Crystal	Symmetry	System	Functional	Remark	Result
HfZrO4	P21/m	N substituting for O (site 4 of 4), 12.5% N	WC	-	total spin moment ms of the cell 1 Bohr magnetons; largest atomic spin magnetic moment 0.221 Bohr magnetons
In2Ga4SeS5	-	Zn substituting for Ga (site 1 of 4) in a sheet, 1 in 12	GGA-PBEsol	-	total spin moment ms of the cell 1 Bohr magnetons; largest atomic spin magnetic moment 0.299 Bohr magnetons
MoSe2	-	P(Se) defect in a sheet, 4.17% P doping	HSE03	doubtful	total spin moment ms of the cell 1 Bohr magnetons
orthorhombic AsNb4P5Ta2	Imm2, #44	Zr(Nb) defect (site 4 of 4), 12.5% Zr doping	GGA-PBEsol	doubtful	total spin moment ms of the cell 0.132 Bohr magnetons; largest atomic spin magnetic moment 0.017 Bohr magnetons
InGaAl2O6	R3	neutral In vacancy, 40-atom cell	GGA-PBE	-	total spin moment ms of the cell 3 Bohr magnetons; largest atomic spin magnetic moment 0.449 Bohr magnetons
orthorhombic O4SiTi	Cmmm, #65	F(O) defect (next to 1 Si and 2 Ti), 12.5% F doping	GGA-PBEsol	doubtful	total spin moment ms of the cell 1 Bohr magnetons; largest atomic spin magnetic moment 0.312 Bohr magnetons
trigonal AlIn5N6	P3m1, #156	O(N) defect (site 4 of 6), 1 of 24 replaced	GGA-PBE	doubtful: the moment doesn't fit the electron count, so bands are partly filled on this k-mesh	total spin moment ms of the cell 0.563 Bohr magnetons; largest atomic spin magnetic moment 0.019 Bohr magnetons
orthorhombic CO4Si	C2221, #20	B(C) defect, 1 of 4 replaced	RPBE	-	total spin moment ms of the cell 0.969 Bohr magnetons; largest atomic spin magnetic moment 0.141 Bohr magnetons
tetragonal HfO8Si2Zr	I-4m2, #119	Bi(Si) defect (site 1 of 2), 1 of 6 replaced	GGA-PBE	-	total spin moment ms of the cell 1 Bohr magnetons; largest atomic spin magnetic moment 0.314 Bohr magnetons
Pb2ZrTiO6	I4mm	F substituting for O (site 2 of 3), 1 in 18	GGA-PBE	doubtful: the moment doesn't fit the electron count, so bands are partly filled on this k-mesh	total spin moment ms of the cell 0.778 Bohr magnetons; largest atomic spin magnetic moment 0.291 Bohr magnetons
rhombohedral Li8O6Zr	R-3, #148	N(O) defect, 16.7% N doping	rSCAN	-	total spin moment ms of the cell 1 Bohr magnetons; largest atomic spin magnetic moment 0.622 Bohr magnetons
rock-salt NaBr	Fm-3m	Pb substituting for Na, 1 in 16	PBE+D3(BJ)	-	total spin moment ms of the cell 0.998 Bohr magnetons; largest atomic spin magnetic moment 0.510 Bohr magnetons
rhombohedral Ba2BiO6Ta	R-3, #148	Ag(Ba) defect, 1 of 6 replaced	DFT-LDA	doubtful	total spin moment ms of the cell 0.005 Bohr magnetons; largest atomic spin magnetic moment 0.000 Bohr magnetons
rhombohedral AlGa2O6Sc	R3, #146	Mg(Ga) defect (site 2 of 2), 1 of 8 replaced	GGA-PBE	-	total spin moment ms of the cell 0.998 Bohr magnetons; largest atomic spin magnetic moment 0.074 Bohr magnetons
monoclinic Cs2MnTe2	C2/c, #15	Ba(Cs) defect, 1 of 12 replaced	r2SCAN+rVV10	doubtful	total spin moment ms of the cell 0.000 Bohr magnetons; largest atomic spin magnetic moment 4.344 Bohr magnetons
triclinic KRbSe3	P1, #1	As(Se) defect (site 2 of 4), 1 of 18 replaced	GGA-PBEsol	doubtful	total spin moment ms of the cell 0.001 Bohr magnetons; largest atomic spin magnetic moment 0.000 Bohr magnetons
Ga2S2Te	I41md	Zn substituting for Ga, 6.25% Zn	PBEsol+D3(BJ)	doubtful: the moment doesn't fit the electron count, so bands are partly filled on this k-mesh	total spin moment ms of the cell 0.506 Bohr magnetons; largest atomic spin magnetic moment 0.247 Bohr magnetons
hexagonal Al2N3Sc	P63mc, #186	C(N) defect (next to 3 Al and 1 Sc), 4.17% C doping	GGA-PBE	-	total spin moment ms of the cell 1 Bohr magnetons; largest atomic spin magnetic moment 0.324 Bohr magnetons
trigonal C5Si4Sn	P3m1, #156	Vac(C)^{0} defect (site 4 of 5), 30 atoms/cell	GGA-PBE	doubtful	total spin moment ms of the cell 0.401 Bohr magnetons; largest atomic spin magnetic moment 0.036 Bohr magnetons
trigonal Al2As3Ga	P3m1, #156	Vac(As)^{0} defect (next to 3 Al and 1 Ga), +1% biaxial strain in the (0001) plane (cubic {111}), 54-atom supercell	r2SCAN meta-GGA	doubtful	total spin moment ms of the cell 0.500 Bohr magnetons; largest atomic spin magnetic moment 0.038 Bohr magnetons
calcite-type BFeO3	R-3c, #167	In(Fe) defect, 1 of 8 replaced	mBJ	-	total spin moment ms of the cell 5 Bohr magnetons; largest atomic spin magnetic moment 4.182 Bohr magnetons
orthorhombic CdF4Mg	Cmmm, #65	Vac(F)^{0} defect (4-fold site), in-plane biaxial strain of +1.5%, (010)-oriented ({110} in the tetragonal setting), supercell size 24 atoms	GGA-PBEsol	doubtful: the moment doesn't fit the electron count, so bands are partly filled on this k-mesh	total spin moment ms of the cell 0.531 Bohr magnetons; largest atomic spin magnetic moment 0.088 Bohr magnetons
trigonal SSeTe2W2	P3m1, #156	P(S) defect, 1 of 4 replaced	GGA-PBEsol	doubtful: the moment doesn't fit the electron count, so bands are partly filled on this k-mesh	total spin moment ms of the cell 0.541 Bohr magnetons; largest atomic spin magnetic moment 0.153 Bohr magnetons
orthorhombic HLiS	Pmc21, #26	Br(S) defect (site 1 of 2), 1 of 8 replaced	DFT-LDA	-	total spin moment ms of the cell 1 Bohr magnetons; largest atomic spin magnetic moment 0.679 Bohr magnetons
CrOBr	Pmmn	neutral Br vacancy, 24-atom cell	rev-vdW-DF2	-	total spin moment ms of the cell 25 Bohr magnetons; largest atomic spin magnetic moment 3.144 Bohr magnetons
rhombohedral GaInO3	R32, #155	Vac(In)^{0} defect, 40 atoms/cell	rVV10	-	total spin moment ms of the cell 2.998 Bohr magnetons; largest atomic spin magnetic moment 0.393 Bohr magnetons
trigonal Cd6S5Te	P3m1, #156	Li(Cd) defect (site 4 of 6), 16.7% Li doping	DFT-LDA	doubtful	total spin moment ms of the cell 0.001 Bohr magnetons; largest atomic spin magnetic moment 0.001 Bohr magnetons
trigonal S3SeZn4	P3m1, #156	Vac(Zn)^{0} defect (site 2 of 4), 32 atoms/cell	GGA-PBE	doubtful	total spin moment ms of the cell 0.109 Bohr magnetons; largest atomic spin magnetic moment 0.028 Bohr magnetons
alpha-Si3N4	P31c	C substituting for N (site 4 of 4), 1 in 16	DFT-LDA	-	total spin moment ms of the cell 1 Bohr magnetons; largest atomic spin magnetic moment 0.547 Bohr magnetons
rhombohedral BrClK2	R-3m, #166	Se(Cl) defect, 14.3% Se doping	DFT-LDA	-	total spin moment ms of the cell 0.998 Bohr magnetons; largest atomic spin magnetic moment 0.474 Bohr magnetons
trigonal CGa2S	P3m1, #156	Si(Ga) defect (3-fold site), ε_biaxial = +2%, strain plane (0001) in the ordered-cell basis, doping level 1/18	GGA-PBEsol	doubtful	total spin moment ms of the cell 0.115 Bohr magnetons; largest atomic spin magnetic moment 0.012 Bohr magnetons
monoclinic Al2Ga3N6Sc	Cm, #8	C(N) defect (next to 2 Ga and 2 Sc), 8.33% C doping	r2SCAN meta-GGA	-	total spin moment ms of the cell 0.999 Bohr magnetons; largest atomic spin magnetic moment 0.388 Bohr magnetons